Computed values

| Crystal | Space group | System | Theory | Result |
|---|---|---|---|---|
| Ca2Y2Sc2ZrTiO12 | Pc, monoclinic | - | DFT (r2SCAN) | enthalpy of formation -3.68 eV atom⁻¹ |
| Ta2Fe4GaAl | P4/mmm, tetragonal | - | DFT (r2SCAN) | enthalpy of formation -0.22 eV atom⁻¹ |
| K2MnV2O7 | C2/c, monoclinic | - | hybrid DFT (HSE06) | calculated min. direct gap 2.86 eV |
| ZnGaSnAs3 | P222_1, orthorhombic | - | Boltzmann equation in r²SCAN+rVV10 | ratio of κL in the most conductive direction to that in the least conductive at 300 K (Boltzmann transport, r²SCAN) 1.24; worst-direction phonon thermal conductivity kph at 300 K (Boltzmann transport, r2SCAN) 14.50 W/(m·K); r2SCAN Boltzmann-equation mean phonon linewidth relative to frequency at 300 K 0.90 %; average κ_lat (r2SCAN+vdW, 300 K) 16.7 W/(m·K) |
| ThRu4As10P2 | C2/m, monoclinic | - | DFT (PBEsol) | bulk modulus 149 GPa |
| NF3 | I-43m | (110) surface | r²SCAN+rVV10 | surface energy σ 0.08 J/m2 |
| CaTiPd2Bi2 | I-42d | (001) surface | DFT (r2SCAN) | surface energy σ 0.94 J/m2 |
| ScGeS3 | P-31m, trigonal | - | G₀W₀@r²SCAN, with spin-orbit coupling where it matters, at 300 K | G0W0 hole density-of-states effective mass 5.11 m_e |
| Nb2Cr2C3 | C2/m, monoclinic | - | DFT (r2SCAN) | total magnetic moment per atom 0.00 μB per atom |
| SbS | P-3m1, trigonal | - | rev-vdW-DF2 | cell volume per atom 25.6 Å3/atom |
| CuAuWTe4 | I222, orthorhombic | temperature: 300 | Boltzmann equation in PET-MAD, on a structure that the potential relaxed and DFT didn't | isotropic average of the lattice thermal conductivity κl at 300 K from MLP-based BTE calculations 1.64 W/(m·K); lattice thermal conductivity (LTC) along the highest-LTC direction, MLFF-based BTE, 300 K 2.42 W/(m·K); MLIP-BTE phonon thermal conductivity at 300 K, minimised over all directions 0.49 W/(m·K); ratio of largest to smallest principal lattice thermal conductivity at 300 K from the phonon Boltzmann equation with a machine-learnt potential 4.98; average isotopically pure lattice thermal conductivity at 300 K (BTE, machine-learning potential) 1.65 W/(m·K); average fractional linewidth Γ/ω at T = 300 K from the phonon BTE with an ML potential 2.60 % |
| CsFe3Te3 | P-3, trigonal | - | DFT (r2SCAN) | density 5.59 g/cm³; energy relative to competing phases 81 meV per atom; E_coh per atom 3.45 eV atom⁻¹ |